Computed values

formula; symmetry; method; remark; E_mix (ref. AgInSe2 and AgGaSe2, both R-3m) [meV/atom]
GaIn2Ag3Se6; C2/m; HSE06; doubtful: it includes the strain energy of another functional's geometry; 5.511